DFT results

formula	symmetry	case	method	remark	result
cubic NaCrF₆	Fm3̄m, No. 225	-	DFT-LDA	doubtful: the average over energy may be far from the value at the Fermi level itself, and can even change the other way	density of states within about 0.4 eV of the Fermi level 0.522 states/eV per atom
tetragonal Fe₂NiZnN	P4/mmm, No. 123	Mn_Ni center, x_Mn = 25%	DFT (PBEsol)	doubtful: the cell isn't fully relaxed	density of states within about 0.4 eV of the Fermi level 0.893 states/eV per atom; spin polarisation near the Fermi level -19.57 %; net spin moment of the cell 13.67 μB; largest spin moment on one atom 1.566 μB
hexagonal Mg₂TaAlB₈	P6/mmm, No. 191	Vac_Al[0] center, 48 atoms per supercell	DFT (r2SCAN)	-	density of states within about 0.4 eV of the Fermi level 0.190 states/eV per atom
trigonal TlIrCrO₆	P312, No. 149	Cuᵢ[0] center, 27 atoms per supercell	DFT (r2SCAN)	doubtful	density of states within about 0.4 eV of the Fermi level 0.369 states/eV per atom; spin polarisation near the Fermi level 78.51 %; net spin moment of the cell 1 μB; largest spin moment on one atom 2.202 μB
hexagonal ScHfZr₆	P6̄m2, No. 187	W_Zr center (site 1 of 2), on 1 of 18 sublattice sites	rev-vdW-DF2	-	density of states within about 0.4 eV of the Fermi level 1.067 states/eV per atom
trigonal ZrTiN₂	P3̄m1, No. 164	Ti_Zr[0] center (site 2 of 2), 48 atoms per supercell	DFT (PBEsol)	-	density of states within about 0.4 eV of the Fermi level 0.376 states/eV per atom
AgCu	R-3m	-	DFT-LDA	-	density of states within about 0.4 eV of the Fermi level 0.277 states/eV per atom
monoclinic HfMn₂Ga₅	C2/m, No. 12	Zr_Hf center, on 1 of 4 sublattice sites	DFT (r2SCAN)	-	density of states within about 0.4 eV of the Fermi level 0.342 states/eV per atom; spin polarisation near the Fermi level -15.37 %; net spin moment of the cell 23.98 μB; largest spin moment on one atom 3.283 μB
hexagonal Y₆FeSb₂	P6̄2m, No. 189	Si_Sb center, on 1 of 6 sublattice sites	hybrid DFT (HSE06)	doubtful: the cells may be in different spin or electronic states, so their differences needn't come from the stated change	density of states within about 0.4 eV of the Fermi level 0.505 states/eV per atom; spin polarisation near the Fermi level 1.11 %; net spin moment of the cell 6.608 μB; largest spin moment on one atom 3.235 μB
NbIr3	Pm-3m	Zn substituting for Nb, 1 in 8	DFT (r2SCAN)	-	density of states within about 0.4 eV of the Fermi level 0.483 states/eV per atom
tetragonal Ti₂Ru₃IrAl₂	P4/mmm, No. 123	Ti_Ru[0] center (next to 8 Ti), 32 atoms per supercell	MS1	-	density of states within about 0.4 eV of the Fermi level 0.441 states/eV per atom
Mo2RhPt	P4/mmm	neutral Mo vacancy, 32-atom cell	DFT (PBEsol)	-	density of states within about 0.4 eV of the Fermi level 0.755 states/eV per atom
trigonal La₃CrAl₃Ge₂	P31m, No. 157	Vac_Ge[0] center, 27 atoms per supercell	AM05	-	density of states within about 0.4 eV of the Fermi level 0.553 states/eV per atom; spin polarisation near the Fermi level -4.98 %; net spin moment of the cell 8.195 μB; largest spin moment on one atom 2.721 μB
monoclinic Zr₂Ti₄MoN₇	C2/m, No. 12	-	DFT (PBEsol)	-	density of states within about 0.4 eV of the Fermi level 0.435 states/eV per atom; shear modulus (Hill average) 164.1 GPa; Young's modulus (Hill average) 413.4 GPa; Poisson's ratio (Hill average) 0.260; longitudinal speed of sound in a polycrystal 8.724 km/s; transverse speed of sound in a polycrystal 4.970 km/s
tetragonal Zn₃GaO₄	I4̄2m, No. 121	Zn_Ga[0] center, 32 atoms per supercell	BEEF-vdW	-	density of states within about 0.4 eV of the Fermi level 0.089 states/eV per atom
tetragonal Cs₂PdCuCl₆	I4/mmm, No. 139	Csᵢ[0] center, 30 atoms per supercell	optPBE-vdW	-	density of states within about 0.4 eV of the Fermi level 0.228 states/eV per atom
hP12-tungsten diboride	-	Pd_W center, x_Pd = 25%	hybrid DFT (HSE06)	-	density of states within about 0.4 eV of the Fermi level 0.193 states/eV per atom
Ge	C2/m	-	OFR2	-	density of states within about 0.4 eV of the Fermi level 0.465 states/eV per atom
O3-LiMoO₂	-	-	optB88-vdW	-	density of states within about 0.4 eV of the Fermi level 0.259 states/eV per atom
Sc3RhIn3Sn2	P31m	neutral Rh-on-In antisite, 27-atom cell	hybrid DFT (HSE06)	-	density of states within about 0.4 eV of the Fermi level 0.293 states/eV per atom
monoclinic MgLa₄Ag₂Cu	C2/m, No. 12	-	SG4	-	density of states within about 0.4 eV of the Fermi level 1.091 states/eV per atom
monoclinic Ba₂Cu₄Zn₅	C2/m, No. 12	-	hybrid DFT (HSE06)	-	density of states within about 0.4 eV of the Fermi level 0.392 states/eV per atom
SnGe2	Pmm2	-	DFT (r2SCAN)	-	density of states within about 0.4 eV of the Fermi level 0.065 states/eV per atom
orthorhombic ZrZnInAl	Pmmm, No. 47	Ag_In center, on 1 of 8 sublattice sites	HSE12s	-	density of states within about 0.4 eV of the Fermi level 0.246 states/eV per atom
tetragonal CaCu₂Zn₂	I4/mmm, No. 139	-	hybrid DFT (HSE06)	-	density of states within about 0.4 eV of the Fermi level 0.364 states/eV per atom
hexagonal Na₂LiAu₃	P6₃/mmc, No. 194	Ag_Na center, on 1 of 12 sublattice sites	r2SCAN+SOC	-	density of states within about 0.4 eV of the Fermi level 0.247 states/eV per atom
monoclinic BaAg₁₂	C2/m, No. 12	-	HISS	doubtful	density of states within about 0.4 eV of the Fermi level 0.226 states/eV per atom
YAgAl	P3m1	-	r2SCAN+D3(BJ)	-	density of states within about 0.4 eV of the Fermi level 0.497 states/eV per atom
Co8Ni	I4/mmm	neutral Co vacancy (next to 10 Co and 2 Ni), 27-atom cell	DFT (PBEsol)	-	density of states within about 0.4 eV of the Fermi level 1.141 states/eV per atom; spin polarisation near the Fermi level -63.48 %; net spin moment of the cell 40.02 μB; largest spin moment on one atom 1.764 μB
orthorhombic W₃CoB₃	Cmcm, No. 63	Vac_B[0] center (9-fold site), 42 atoms per supercell	HISS	-	density of states within about 0.4 eV of the Fermi level 0.310 states/eV per atom
Cr6AlP	Pm-3	neutral Al vacancy, 32-atom cell	DFT (r2SCAN)	-	density of states within about 0.4 eV of the Fermi level 0.658 states/eV per atom
triclinic La₃Au₈Al₃	P1̄, No. 2	-	hybrid DFT (HSE06)	-	density of states within about 0.4 eV of the Fermi level 0.419 states/eV per atom